Computed values

BEEF-vdW run on Y2Pd4Ga3Ge in P-4m2, no. 115, neutral Pd on the Ga site (4-fold site), vs. pure elements, 30 atoms/cell (remark: doubtful: it includes the strain energy of another functional's geometry) finished: defect formation energy = 0.31 eV
DFT (r2SCAN) run on Ti3PdNi2 in P4/mmm, no. 123 finished: calculated band gap E_g = 0.00 eV